Simulation summary

heavily zinc-doped GaSb (F-43m, 1.1×10²¹ dopant atoms/cm³ on 6.25% of the gallium sites), ordered array of neutral impurities with -43m local symmetry, at the pure host's r2SCAN+rVV10 lattice parameters / r2SCAN (remark: not checked against measurements) / mean bond distance between the zinc atom and its first neighbours: 2.606 Å / deviation of the zinc position from the ideal site: 0.00 Å / average bond length of the replaced host atom before doping: 2.643 Å